{"compound": "chalcopyrite BeSiAs2", "method": "ensemble Monte Carlo (on r2SCAN's valleys corrected by HSE06)", "electron drift velocity v_d (E = 100 kV/cm, T = 600 K) [10⁷ cm/s]": 0.71}
{"compound": "monoclinic ZrO2", "space_group": "P2_1/c, monoclinic", "system": "bands: hse06, direction: fastest, kelvin: 600, field: 100, length: 50, alpha: 0.07", "method": "ensemble Monte Carlo (on r2SCAN's valleys corrected by HSE06, with an input set by hand)", "remark": "with an input chosen by hand", "electron drift velocity v_d (E = 100 kV/cm, T = 600 K) [10⁷ cm/s]": 0.08, "ensemble-averaged electron energy at a field of 100 kV/cm and a lattice temperature of 600 K [eV]": 0.079, "average electron velocity over the first 50 nm at 100 kV/cm and 600 K [10⁷ cm/s]": 0.08, "MC-simulated electron mobility μ_n along the applied field at T = 600 K [cm²/Vs]": 8}